Calculated properties

Ti(N(CH3)2)2 adsorbed on Si/Ti-terminated Ti5Si3(0001) by rev-vdW-DF2 (remark: the program warned about an electronic state) -> longest intra-adsorbate Ti-N bond length 2.13 Å, longest intra-adsorbate C-N bond length 1.48 Å